Computed values

[r2SCAN] Hf2Co2Ga intermetallic in P4/mbm, #127: Neel temperature = 222 K
[r2SCAN] tantalum vanadium selenide TaVSe3 in C2/m, #12: Neel temperature = 92 K